Ni2PdCo [C2/m] / DFT-PBEsol / net magnetic moment μ: 0.85 μB per atom
W3Mo4 [R-3m] / DFT-PBE / N(E) within ~0.2 eV of E_F: 0.778 states/eV per atom
cesium hexafluoroniobate(V) [R-3], uniaxial ε_[0001] = -1.5%, ε_⊥ = 0 / MACE-MPA-0 (machine-learned potential) (remark: doubtful) / strain energy: 0.474 meV atom⁻¹ / uniaxial normal stress (compression negative): -0.481 GPa
PdNi [Pm-3m] / DFT (LDA) / N(E) within ~0.2 eV of E_F: 1.574 states/eV per atom / average band velocity magnitude at E_F: 3.152 10⁵ m/s / maximum spin magnetic moment on a single atom: 0.000 μB / spin polarization near E_F: -53.68 %